Simulation summary

We ran LAK on r²SCAN geometries on an O atom (of a hydroxyl; neighbours Ga at 1.87 Å (which has 4 O), In at 2.19 Å (6 O); H at 0.989 Å; 0.99 Å from the defect) at interstitial H (charge -1; as a hydroxyl; nearest metals Ga at 2.5 Å, In at 2.7 Å, In at 2.8 Å, In at 3.0 Å and Ga at 3.0 Å) in amorphous indium gallium zinc oxide with an atomic ratio of In:Ga:Zn = 2:3:1 (remark: such values missed their lab check; a learned potential made the glass; it may ionize in a larger cell; metals trap two of the electrons, and in HSE06 such forms are almost never as stable as charge +1) and found that its ¹⁷O quadrupolar coupling constant C_Q is -5.45 MHz and its η<sub>Q</sub> is 0.80.
When an O atom (bonded to 2 Ga and 1 Zn; 3.24 Å from the defect) at an O vacancy with one H 2.6 Å away (charge -1; as H on metal; the missing O was bonded to 3 Ga; the metals nearest to the vacant site are Ga at 1.4 Å, Ga at 1.6 Å, Ga at 2.2 Å, Ga at 3.4 Å and Zn at 3.4 Å) in amorphous gallium zinc oxide with an atomic Ga:Zn ratio of 2:1 is calculated with HSE06 on r²SCAN geometries (remark: such values missed their lab check; a learned potential made the glass; metals trap two of the electrons), the ¹⁷O quadrupolar coupling constant C_Q is 5.85 MHz.
When an O atom (bonded to 3 Ga; to 2 Ga and 1 Zn without the defect; 2.59 Å from the defect) at interstitial H (charge -1; as H on metal; nearest metals Ga at 1.6 Å, Zn at 2.0 Å, Ga at 3.1 Å, Zn at 3.1 Å and Zn at 3.2 Å) in amorphous gallium zinc oxide with an atomic Ga:Zn ratio of 5:1 is calculated with HSE06 on r²SCAN geometries (remark: such values missed their lab check; a learned potential made the glass; usually not the lowest form at this charge; includes a lasting rearrangement of the glass), the ¹⁷O quadrupolar coupling constant C_Q is 3.99 MHz.
We ran LAK on r²SCAN geometries on an O atom (bonded to 3 In and 1 Ga; 3.84 Å from the defect) at an O vacancy holding two H (charge +2; as one H on metal and a hydroxyl; the missing O was bonded to 4 In; nearest metals In at 2.1 Å, In at 2.2 Å, In at 2.5 Å, In at 2.6 Å and Ga at 3.6 Å) in amorphous indium gallium oxide with an atomic In:Ga ratio of 2:1 (remark: such values missed their lab check; a learned potential made the glass) and found that its ¹⁷O quadrupolar coupling constant C_Q is 2.27 MHz.
When an O atom (bonded to 3 Ga at 1.81 to 1.98 Å) in amorphous In-Ga oxide (In:Ga = 1:5) (defect-free, quenched sample 6) is calculated with HSE06 on r²SCAN geometries (remark: such values missed their lab check; a learned potential made the glass), the ¹⁷O quadrupolar coupling constant C_Q is 4.89 MHz.
When an O atom (bonded to 4 In at 2.05 to 2.34 Å) in amorphous indium zinc oxide with an atomic In:Zn ratio of 2:1 (defect-free, melt-quenched sample 8) is calculated with HSE06 on r²SCAN geometries (remark: such values missed their lab check; a learned potential made the glass; the sign means little, as η is near 1), the ¹⁷O quadrupolar coupling constant C_Q is -1.68 MHz.
We ran r²SCAN on an O atom (bonded to 1 In and 2 Ga at 1.86 to 2.20 Å) in amorphous indium gallium oxide with an atomic In:Ga ratio of 1:1 (defect-free, melt-quenched sample 6) (remark: such values missed their lab check; a learned potential made the glass) and found that its ¹⁷O quadrupolar coupling constant C_Q is 4.49 MHz and its η<sub>Q</sub> is 0.47.